transition-state structure for N diffusing into the Ru(10-10) slab, the most weakly bound atom of an adsorbed layer of 4.3 N atoms/nm² (3 per cell), with the others left on the surface, between its most stable site on the surface and that up to 2.15 Å deep / rev-vdW-DF2 / vibrational frequency of N in the fixed host (lower of two modes across the path) 556 cm⁻¹ / vibrational frequency of N in the fixed host (higher of two modes across the path) 796 cm⁻¹